Computed values

Within HSE06 ΔSCF on r²SCAN geometries, an interstitial rhodium atom in monoclinic hafnia (space group P2₁/c) (charge +3, atom: Rh with 6 O at 2.01 to 2.16 Å and 2 Hf at 2.59 Å, part of the defect) (remark: such values missed their lab check, which had only other elements) is found to have a core-level Rh 3d binding-energy shift (relative to Rh on Hf's site at charge -1) of 1.80 eV.
An interstitial rhodium atom in silicon (charge -1, atom: Rh with 10 Si at 2.37 to 3.00 Å, part of the defect) was studied in PBEsol ΔSCF on r²SCAN geometries (remark: such values missed their lab check, which had only other elements; one k-point can split like atoms by about 0.3 eV; less sure, as charge may have moved towards the hole), where its core-level Rh 3d binding-energy shift (relative to Rh on Si's site at charge -1) equals -0.55 eV.
Within r²SCAN ΔSCF, an interstitial rhodium atom in alpha-aluminum oxide (charge -1, atom: Rh with 5 O at 2.00 to 2.56 Å and 4 Al at 2.17 to 2.59 Å, part of the defect) (remark: such values missed their lab check, which had only other elements) is found to have a core-level Rh 3d binding-energy shift (relative to Rh on Al's site at charge 0) of -5.12 eV, an initial-state part of the Rh 3d shift (relative to Rh on Al's site at charge 0) of -4.89 eV and a final-state (screening) part of the Rh 3d shift (relative to Rh on Al's site at charge 0) of -0.23 eV.
Within r²SCAN ΔSCF, a substitutional rhodium impurity at the silicon site in zinc-blende SiGe (space group F4̄3m) (an ordered alloy, charge +1, atom: Rh with 4 Ge at 2.39 Å, part of the defect) (remark: such values missed their lab check, which had only other elements; the reference defect: metastable, as the same atoms form a lower defect; one k-point can split like atoms by about 0.3 eV; less sure, as charge may have moved towards the hole) is found to have a core-level Rh 3d binding-energy shift (relative to Rh on Si's site at charge -1) of 0.92 eV and a final-state (screening) part of the Rh 3d shift (relative to Rh on Si's site at charge -1) of -0.14 eV.